DFT results

Formula; System; Functional; Remark; R(Hf-Cl) in the transition-state geometry, bond broken [Å]; Lower bound on the imaginary frequency of the transition state [cm⁻¹]
Mo(110), with half a layer of O in threefold hollows (2×1); reaction HfCl4 → HfCl3* + Cl* (dissociative adsorption), 1.12 nm² cell; r2SCAN+rVV10; other bonds change too; 2.40; 30